GaF3 [R-3c]; GGA-PBEsol; highest Γ-point phonon frequency of the simulation cell: 672.4 cm-1
MoHfGe2 [Immm]; MACE-MPA-0 (machine-learned potential); highest Γ-point phonon frequency of the simulation cell: 228.7 cm-1
ZrPb2GeO6 [Amm2], Amm2-type order, 50% pairs of dissimilar atoms; SevenNet-0+D3(BJ) (machine-learned potential); highest Γ-point phonon frequency of the simulation cell: 809.1 cm-1; configurational energy (Pmm2 ordering taken as zero): 13.23 meV per atom
B1 CdO; GGA-PBE; highest Γ-point phonon frequency of the simulation cell: 414.1 cm-1
ZnCdCu2F8 [Cccm]; SevenNet-0 (machine-learned potential); highest Γ-point phonon frequency of the simulation cell: 460.2 cm-1; configurational energy (I422 ordering taken as zero): -2.329 meV per atom
VTlO3 [R3m]; PET-OMat-S (machine-learned potential); highest Γ-point phonon frequency of the simulation cell: 824.2 cm-1
SnS [Pmn2_1]; rev-vdW-DF2; highest Γ-point phonon frequency of the simulation cell: 100.7 cm-1
SnGe2SiO8 [Pmm2]; MACE-MPA-0 (machine-learned potential); highest Γ-point phonon frequency of the simulation cell: 829.2 cm-1; configurational energy (Imm2 ordering taken as zero): 1.218 meV per atom
antifluorite Li2S [Fm-3m]; MACE-MPA-0 (machine-learned potential); highest Γ-point phonon frequency of the simulation cell: 447.1 cm-1
rhombohedral FeF3, +1.5% (0001) biaxial strain; GGA-PBE; highest Γ-point phonon frequency of the simulation cell: 567.9 cm-1; largest local spin magnetic moment μ_spin: 3.818 μB; strain energy: 0.503 meV per atom; average in-plane stress (σxx + σyy)/2 (tensile > 0): 0.378 GPa; vs experimental value: unstrained FeF3 (rhombohedral, R-3c): ordered moment = 4.45 μB (for Fe, neutron diffraction)
FeAuBaAs2 [F222]; PET-OMat-S (machine-learned potential); highest Γ-point phonon frequency of the simulation cell: 184.9 cm-1
MnMgTe2 [P-4m2], +2.4% uniaxial deformation along [001], cell otherwise fixed; GGA-PBE; highest Γ-point phonon frequency of the simulation cell: 245.7 cm-1; largest local spin magnetic moment μ_spin: 4.205 μB; strain energy: 2.654 meV per atom; uniaxial normal stress (compression negative): 1.080 GPa
tetragonal TiCaO3 perovskite; LDA; highest Γ-point phonon frequency of the simulation cell: 849.8 cm-1
ZnO, two-dimensional structure; MACE-MPA-0 (machine-learned potential); highest Γ-point phonon frequency of the simulation cell: 516.5 cm-1